{"compound": "ordered GeSe₀.₅S₀.₅", "space_group": "Pmc2₁", "method": "r2SCAN+rVV10", "net magnetic moment μ [Bohr magnetons per atom]": 0.00}
{"compound": "LiMnTcBr6", "space_group": "P312", "method": "r2SCAN+U+rVV10", "remark": "the magnetic order is undecided", "net magnetic moment μ [Bohr magnetons per atom]": 0.00}